DFT results

## gas-phase dipolar dissociation e⁻ + Se(NH₂) → Se⁺ + NH₂⁻ + e⁻
PBE0-D3(BJ)//ωB97X-D3(BJ) results
remark: not checked against measurements
thermochemical threshold energy at 0 K: 11.98 eV

## the gas-phase ion-pair formation e⁻ + AlCl2Br → AlCl2⁺ + Br⁻ + e⁻
CCSD(T)//ωB97X-D3(BJ) results
remark: not checked against measurements
thermochemical threshold energy at 0 K: 8.81 eV

## gas-phase dissociative ionization e⁻ + SnMe2(OMe) → SnMe2 + OCH3⁺ (rearranged) + 2 e⁻
PBE0-D3(BJ)//ωB97X-D3(BJ) results
remark: not checked against measurements
thermochemical threshold energy at 0 K: 9.53 eV

## the gas-phase dissociative electron attachment e⁻ + GaHBr2 → GaBr2 + H⁻
PBE0-D3(BJ)//ωB97X-D3(BJ) results
remark: not checked against measurements
thermochemical threshold energy at 0 K: 2.44 eV